Calculated properties

At the Stillinger-Weber (force field) level, CdHg2S3 (Cm) (-2% biaxial strain in the (100) plane) shows a strain energy per atom of 7.905 meV per atom and a mean biaxial stress (tension positive) of -2.583 GPa. At the MACE-MPA-0 (machine-learned potential) level, orthorhombic TiGe<sub>2</sub>O<sub>6</sub> (#21) shows a formation energy from the elements of -2.2 eV atom⁻¹.